1. Cd<sub>3</sub>Sb<sub>4</sub>O<sub>12</sub>F<sub>2</sub> (R-3m): r2SCAN meta-GGA volumetric mass density 6.44 g/cc, decomposition energy (negative if stable) 5 meV/atom, cohesive energy E<sub>c</sub> 4.02 eV atom⁻¹
2. Na4Li2SnO5 (I4mm): r²SCAN+rVV10 volumetric mass density 3.72 g/cc, decomposition energy (negative if stable) 27 meV/atom, cohesive energy E<sub>c</sub> 3.93 eV atom⁻¹
3. TaSrKO<sub>4</sub> (I4mm): r2SCAN meta-GGA decomposition energy (negative if stable) 23 meV/atom
4. Si: silicon with 1 B and 1 Sn added, and 3 Si removed, in charge state −1, structure 79c84b: PBEsol E − E<sub>initial</sub> -0.93 eV
5. K<sub>3</sub>V<sub>5</sub>O<sub>14</sub> (potassium pentavanadate) (P31m): HSE06 hybrid DFT calculated minimum direct band gap 3.61 eV
6. Sn<sub>2</sub>Ni<sub>3</sub>Sc<sub>2</sub> (R3m): r2SCAN meta-GGA largest atomic magnetic moment 0.50 μB, spontaneous magnetization 0.00 T, magnitude of the spin polarisation P at the Fermi energy 0.0 %, energy of the lowest non-ferromagnetic order relative to the ferromagnetic state -6 meV per magnetic atom
7. SnSrS<sub>2</sub> (P2<sub>1</sub>/c): HSE06 hybrid DFT calculated energy band gap 1.98 eV
8. threefold vacancy in HfO2, 4.9 nm on 3.38 nm of SiO2: HSE06 defect levels and relaxation energies in a Poisson and trap-rate device model program/erase window 4.71 V, common logarithm of the retention lifetime in seconds 7.85, common logarithm of the time to erase in seconds 0.0887
9. SnTi<sub>2</sub>PbO<sub>6</sub>(10-1) (C2/m): r²SCAN+rVV10 VBM depth below vacuum 5.53 eV
10. Si<sub>2</sub>O<sub>7</sub>B<sub>2</sub> (P-3): r2SCAN meta-GGA magnetic moment 0.00 Bohr magnetons per atom
11. PaLaO<sub>4</sub>(101) (P4/mmm): r²SCAN+rVV10 VBM depth below vacuum 6.22 eV
12. CrUO<sub>9</sub>S (P2<sub>1</sub>/c): r²SCAN+rVV10 formation energy from the elements -2.11 eV atom⁻¹